DFT results

[DFT-HSE06] cotunnite hafnium oxide, As incorporated on the O sublattice (3-fold site), site fraction 1/16: theoretical widest DOS gap near the Fermi level EF = 1.473 eV, theoretical highest occupied to lowest unoccupied eigenvalue gap = 1.473 eV, cell spin magnetic moment = 1 Bohr magnetons, largest local magnetic moment (spin contribution) = 0.399 Bohr magnetons [experiment: undoped HfO2 (amorphous): band gap 5.7 eV (electron energy loss spectroscopy)]
[DFT-HSE06] orthorhombic CdS3Te2Zn4 in Imm2: theoretical minimum direct band gap = 1.697 eV
[DFT-HSE06] RbLiZnO2 in C2/m, (100) surface, 14.3 Å film: CBM depth below vacuum = 0.9 eV
[HSE12] MgAgF4 in P21/c, (001) surface, 8.1 Å film: work function φ = 7.4 eV